First-principles data

According to DFT-LDA, MgHg5Se4Te2 (P3m1) has an average volume per atom of 29.6 Å³ per atom.
At the optB88-vdW level, Zr2RuPd (Fm-3m) shows an elastic stiffness coefficient c44 of 46.65 GPa, a Poisson's ratio from the Hill-averaged bulk and shear moduli of 0.408, a polycrystalline longitudinal sound velocity of 4.813 km s⁻¹, a shear sound speed (polycrystalline) of 1.896 km s⁻¹ and a θ_D^el of 243.6 K.
At the r²SCAN+SOC level, PtAu5 (Cmmm) ((100) in-plane biaxial strain of -3.6%, no out-of-plane cell relaxation) shows an electronic DOS in a window of about ±0.2 eV centered on the Fermi energy of 0.283 states/eV per atom, a strain-induced change in total energy of 58.96 meV/atom and an average in-plane normal stress (+ tensile, − compressive) of -17.34 GPa.
According to HSE06 hybrid DFT, LaPdGe (P63/mmc) has a calculated E_gap of 0.00 eV.
According to PET-MAD-S 1.6 (machine-learned potential), ordered NaAlS0.5Te0.5Se (C2) has an average volume per atom of 26.9 Å³ per atom.
According to HSE06 hybrid DFT, Sc2Ni2Si (Immm) ((001) in-plane biaxial strain of -2.25%, no out-of-plane cell relaxation) has an electronic DOS in a window of about ±0.2 eV centered on the Fermi energy of 0.473 states/eV per atom, a strain-induced change in total energy of 17.55 meV/atom and an average in-plane normal stress (+ tensile, − compressive) of -8.608 GPa.
According to HSE06 hybrid DFT, Co2PdNi2 (C2/m) has a net spin moment of 1.24 μB per atom.
At the r2SCAN meta-GGA level, MoHgInF6 (P312) shows a net spin moment of 0.11 μB per atom.
At the mBJ level, AgGeP (R3m) shows an electron effective mass of 0.22 m_0.
According to WC, LaPdCu2 (R3m) has an average volume per atom of 18.7 Å³ per atom.
At the r2SCAN meta-GGA level, InAlPSb (Pm) shows a frequency of the highest optical mode at Γ in the computed cell of 382.3 cm-1.
At the DFT-LDA level, Sc3Ir2Zn (P4/mmm) (remark: doubtful) shows an electronic DOS in a window of about ±0.2 eV centered on the Fermi energy of 0.357 states/eV per atom.